r²SCAN predicts that magnesium manganese sulfide (MgMn4S8) (No. 166) has a B_0 of 48 GPa.
r²SCAN+rVV10 gives Rb2NbSBr5 (No. 107) a calculated smallest valence-to-conduction band separation at the same k-point of 1.44 eV.